DFT results

Task: estimate the WC result for NaBaHfBiO6 (F-43m, cubic).
Answer: calculated band gap 0.95 eV